Calculations on CSi2 (Imma) (at 3 GPa) with GGA-PBEsol yield a volume of 11.9 Å^3/atom.